First-principles data

| Compound | Space group | Method | Remark | Result |
|---|---|---|---|---|
| Zr4PSe5 | C2/m | DFT (r2SCAN) | - | worst-axis ρ0λ 99.3 ×10⁻¹⁶ Ω m² |
| Cs2AuHI6 | I4/mmm | r2SCAN+rVV10 shifted to the HSE06 gap | - | theoretical absorption onset relative to the band gap 0.14 eV; energy at which direct absorption first reaches 10 per micrometre 1.87 eV; direct optical absorption coefficient α at λ = 589 nm 24 per μm; η_max of an ideal 0.5 μm thick solar cell (direct transitions only) 27.3 % |
| orthorhombic Ca4NF5 | No. 71 | DFT (r2SCAN) | - | volume 15 Å³ per atom |
| orthorhombic RuCoLa | No. 74 | DFT (r2SCAN) | - | mean Bader basin volume V_Bader of La 19.9 Å3; mean Bader basin volume V_Bader of Co 15.1 Å3; mean Bader basin volume V_Bader of Ru 19.7 Å3 |
| tetragonal Al4ZnCu3Sr2 | No. 115 | DFT (r2SCAN) | - | worst-axis ρ0λ 18.7 ×10⁻¹⁶ Ω m² |
| cubic GaFe4Ta | No. 216 | DFT (r2SCAN) | - | magnetic moment on the tantalum atom -0.77 μ_B; magnetic moment on the iron atom 2.34 μ_B; magnetic moment on the gallium atom -0.08 μ_B |
| triclinic CuYNa2F8 | No. 2 | DFT (r2SCAN) | - | ΔEf -3.0 eV atom⁻¹ |
| monoclinic C3H10Br3HgN | No. 14 | r2SCAN+rVV10 shifted to the HSE06 gap | - | refractive index in the long-wavelength limit 1.79; electronic dielectric constant 3.20; n(589 nm) 1.84; optical birefringence (λ → ∞) 0.124; optical anisotropy Δn (589 nm) 0.157; Vd 19 |
| orthorhombic AlGa2Ag3 | No. 59 | DFT (r2SCAN) | - | volume-normalised absorption cross-section of a small spherical particle in water over 400–700 nm 8.2 μm²/μm³; volume-normalised absorption cross-section of a small spherical particle in water over 700–1350 nm 2.7 μm²/μm³ |
| monoclinic ZnLi2SiSe4 | No. 7 | DFT (r2SCAN) | - | energy offset between the first and second valence bands 0.02 eV |
| CaLa4As5 | Immm | r2SCAN+rVV10 | - | shear elastic modulus 30.7 GPa; Young's modulus of elasticity 79.6 GPa; Poisson's ratio 0.30; density 5.55 g/cc; bulk modulus of elasticity 65.4 GPa; Ranganathan–Ostoja-Starzewski anisotropy index 1.2 |
| triclinic PuKH2Br8 | No. 2 | r2SCAN+rVV10 | - | mean Bader basin volume V_Bader of K 23.2 Å3; mean Bader basin volume V_Bader of Pu 18.0 Å3; mean Bader basin volume V_Bader of H 5.2 Å3; mean Bader basin volume V_Bader of Br 39.5 Å3 |
| KMoO(PO4)Cl | P4/nmm | r2SCAN+U | - | electron effective mass in the ab plane 7.0 m0 |
| monoclinic V5CaO7 | No. 11 | hybrid DFT (HSE06) | - | maximum magnitude of the atomic-sphere moment μ(V) 2.13 μ_B |
| orthorhombic Al4AuRu3 | No. 47 | DFT (r2SCAN) | - | occupation n_4d per Ru atom 7.7; normalized first moment of the occupied Ru 4d projected density of states about EF -2.31 eV; occupation n_5d per Au atom 9.5; normalized first moment of the occupied Au 5d projected density of states about EF -6.29 eV; occupation n_3p per Al atom 2.1; normalized first moment of the occupied Al 3p projected density of states about EF -4.24 eV |
| monoclinic ZnRbPO4 | No. 4 | DFT (r2SCAN) | - | occupation n_2p per O atom 5.2; DOS-weighted average of E − E_VBM over occupied O 2p states -2.73 eV |
| monoclinic Zn2MgK2Se4 | No. 12 | r2SCAN+rVV10 | - | shear elastic modulus 19.6 GPa; Young's modulus of elasticity 49.3 GPa; Poisson's ratio 0.26; density 4.12 g/cc; bulk modulus of elasticity 33.5 GPa; Ranganathan–Ostoja-Starzewski anisotropy index 0.44 |
| tetragonal Zn4Sc3La | No. 123 | DFT (r2SCAN) | metallic, and in good metals electrons carry most of the heat | bulk modulus divided by modulus of rigidity 2.00; longitudinal sound velocity 4.60 km/s; transverse elastic wave velocity vt 2.52 km/s; mean sound velocity vm 2.81 km/s; ΘD 305 K; minimum lattice thermal conductivity 0.72 W/m·K |
| rhombohedral Rh8MnY3 | No. 160 | DFT (r2SCAN) | - | ΔEf -0.6 eV atom⁻¹ |
| cubic MgSc3C | No. 221 | DFT (r2SCAN) | - | ΔEf -0.4 eV atom⁻¹ |
| La5Bi2O12 | C2/m | DFT (r2SCAN) | - | mean Bader basin volume V_Bader of La 19.5 Å3; mean Bader basin volume V_Bader of Bi 13.5 Å3; mean Bader basin volume V_Bader of O 16.0 Å3 |
| monoclinic Mn2CoSiO4 | No. 8 | r2SCAN+U | - | ΔEf -1.8 eV atom⁻¹ |
| tetragonal Ga4Ir3Rh | No. 123 | DFT (r2SCAN) | - | worst-axis ρ0λ 17.9 ×10⁻¹⁶ Ω m² |
| Fr2PtF6 | P-3m1 | DFT (r2SCAN) | - | mean Bader basin volume V_Bader of Fr 37.2 Å3; mean Bader basin volume V_Bader of Pt 12.2 Å3; mean Bader basin volume V_Bader of F 15.3 Å3 |
| orthorhombic PbZn5Pr2 | No. 63 | DFT (r2SCAN) | - | stiffness coefficient c44 32.7 GPa; stiffness coefficient c55 57.8 GPa; stiffness coefficient c66 41.5 GPa |
| Zr2NiAu3Al2 | P3m1 | DFT (r2SCAN) | - | unscreened Drude plasma frequency ħω_p 3.01 eV; minimum Drude plasma frequency over polarization directions 1.86 eV; lowest plasmon frequency 14.02 eV; total solar absorptance of an opaque surface 50 %; light transmittance τv of a 10 nm layer 21 %; spectral width of the hyperbolic regime 0.05 eV |
| monoclinic NiLuCsSe3 | No. 11 | r2SCAN+rVV10 | - | DOS-weighted average of E − E_VBM over occupied Ni 3d states -2.40 eV; occupation n_4p per Se atom 4.8; DOS-weighted average of E − E_VBM over occupied Se 4p states -2.52 eV |
| BaTlBi | P3m1 | r2SCAN+rVV10 | - | mean Bader basin volume V_Bader of Ba 30.1 Å3; mean Bader basin volume V_Bader of Tl 35.4 Å3; mean Bader basin volume V_Bader of Bi 46.7 Å3 |
| SrLa2Mn2O7 | I4mm | r2SCAN+U | - | minimum Mn–O interatomic distance 1.92 Å; minimum La–O interatomic distance 2.28 Å; minimum Sr–O interatomic distance 2.46 Å |
| LaRhCuSn2 | P21/m | DFT (r2SCAN) | - | mean atoms-in-molecules (AIM) charge on La 1.57 e; mean atoms-in-molecules (AIM) charge on Rh -1.16 e; mean atoms-in-molecules (AIM) charge on Cu -0.37 e; mean atoms-in-molecules (AIM) charge on Sn -0.02 e |
| La5Fe2Cu | I4/mcm | DFT (r2SCAN) | - | density of electronic states at εF 0.88 per eV per atom |
| triclinic Fe2CaRbBr8 | No. 2 | r2SCAN+U+rVV10 | - | mean atoms-in-molecules (AIM) charge on Rb 0.88 e; mean atoms-in-molecules (AIM) charge on Ca 1.57 e; mean atoms-in-molecules (AIM) charge on Fe 1.31 e; mean atoms-in-molecules (AIM) charge on Br -0.63 e |